Simulation summary

Crystal  Method  Remark  Result
CH2CH* → CH2* + CH* on Si-terminated C54-TiSi2(111)  optB88-vdW//rev-vdW-DF2  not checked against measurements  energy of reaction with all species adsorbed separately 0.25 eV
gas-phase dissociation BCl3(SMe2) → BCl3 + Me2S  CCSD(T)//ωB97X-D3(BJ)  not checked against measurements  energy required to break the bond at T = 0 K 0.67 eV